formula & system & method & remark & result \\
\hline
a 2-atom Fe cluster on bare NiSi(010), in the setting Pnma, whose b is the shortest axis & lowest form found, including any reaction with the surface & r²SCAN+rVV10 & may include a change of the surface itself; it reacts with the surface, and a lower structure may well be missing; the thin slab distorts; the surface is metastable, as it has a lower form & shortest intracluster Fe–Fe distance 3.08 Å; d_min to surface Si 2.28 Å; net atomic charge summed over the cluster, Bader method 0.33 e; total Hirshfeld spin moment of the cluster 5.0 μB; cluster–substrate binding energy excluding the relaxation of the detached cluster (positive = bound) 8.48 eV \\
Fe_5 on β-Si₃N₄(101̄0) (4.5 NH₂ nm⁻² and 4.5 NH nm⁻²) & most favorable lying-down configuration & r²SCAN+rVV10 & may include a change of the surface itself; the flat form isn't level & shortest intracluster Fe–Fe distance 2.23 Å; d_min to surface N 2.09 Å; net atomic charge summed over the cluster, Bader method 0.10 e; total Hirshfeld spin moment of the cluster 15.9 μB; cluster–substrate binding energy excluding the relaxation of the detached cluster (positive = bound) 3.08 eV \\
Fe_3 on fully CH₃-terminated Si(111) (one CH₃ on each top Si atom) & lowest-energy 3D or upright configuration & r²SCAN+rVV10 & may include a change of the surface itself; an atom lies within the surface; the lowest form lies wholly beneath the top layer; its magnetic state differs between methods & shortest intracluster Fe–Fe distance 2.54 Å; d_min to surface H 1.95 Å; net atomic charge summed over the cluster, Bader method 0.15 e; total Hirshfeld spin moment of the cluster 5.8 μB; cluster–substrate binding energy excluding the relaxation of the detached cluster (positive = bound) 5.44 eV \\
a 5-atom Fe cluster on Cu(111) & lowest flat-lying form & r²SCAN+rVV10 & - & shortest intracluster Fe–Fe distance 2.35 Å; d_min to surface Cu 2.41 Å; net atomic charge summed over the cluster, Bader method 0.94 e; total Hirshfeld spin moment of the cluster 16.1 μB; cluster–substrate binding energy excluding the relaxation of the detached cluster (positive = bound) 9.40 eV \\
Fe6/Ag(111) & lowest-energy 3D or upright configuration & r²SCAN+rVV10 & - & shortest intracluster Fe–Fe distance 2.23 Å; d_min to surface Ag 2.62 Å; net atomic charge summed over the cluster, Bader method 0.96 e; total Hirshfeld spin moment of the cluster 19.0 μB; cluster–substrate binding energy excluding the relaxation of the detached cluster (positive = bound) 7.28 eV \\
Fe 4-atom cluster supported on TiN(111) with a complete O layer occupying the next layer of N sites & most favorable lying-down configuration & r²SCAN+rVV10 & an idealized termination & shortest intracluster Fe–Fe distance 2.24 Å; d_min to surface O 1.89 Å; net atomic charge summed over the cluster, Bader method 1.90 e; total Hirshfeld spin moment of the cluster 14.0 μB; cluster–substrate binding energy excluding the relaxation of the detached cluster (positive = bound) 5.42 eV \\